According to r2SCAN, MnV3S6 (P6322) has a manganese 3d density of states at the Fermi energy per eV per manganese atom of 0.13, a vanadium 3d density of states at the Fermi energy per eV per vanadium atom of 0.93 and a sulfur 3p density of states at the Fermi energy per eV per sulfur atom of 0.083.

At the r2SCAN level, Nb2BAs (P63/mmc) shows a reflectance trough wavelength of 520 nm and a reflectance at the dip of 44 %.

According to r2SCAN, Sc3Rh2Pd (P4/mmm) has a mean atomic volume of 17.0 Å³/atom.

At the r2SCAN level, Sc2Ti2O5Se2 (I4/mmm) shows an electron occupation of the 3d subshell per scandium atom of 1.4, a mean energy of the filled scandium 3d states measured from the valence band edge of -2.98 eV, an electron occupation of the 3d subshell per titanium atom of 2.0, a mean energy of the filled titanium 3d states measured from the valence band edge of -5.72 eV, an electron occupation of the 2p subshell per oxygen atom of 4.9 and a mean energy of the filled oxygen 2p states measured from the valence band edge of -4.95 eV.

At the r2SCAN level, Sc3Zr3FeBi2 (P-62m) shows a Sc-site μ_spin magnitude (incl. SOC) of 0.17 Bohr magnetons, a Fe-site μ_spin magnitude (incl. SOC) of 2.47 Bohr magnetons and a spin contribution to the total magnetic moment with SOC of 1.19 μB per formula unit.

According to r2SCAN, Ti2Rh3In2 (R-3m) has a color coordinate L* of 75, a CIELAB a* of 0.00, a yellowness (b*) of -2 and a CIE 1976 a,b chroma of 2.

At the r2SCAN level, MgAu6Al5 (Cmmm) shows a calculated Eg^SOC of 0.00 eV.

At the r2SCAN level, RbAu2Tl2 (C2/m) shows a mean atomic volume of 29.8 Å³/atom.